DFT results

L12 triiron aluminide [Pm-3m, no. 221]
functional: PBEsol
cell volume per atom: 12 Å³ per atom